DFT results

| Formula | System | Theory | Remark | Shortest bond from adsorbate Si to surface Pd [Å] |
|---|---|---|---|---|
| SiCl4 adsorption complex on clean Pd(111) | molecularly adsorbed at 0.95 per nm² | rev-vdW-DF2 | at best metastable, as a reacted form is lower in r2SCAN+rVV10 | 2.35 |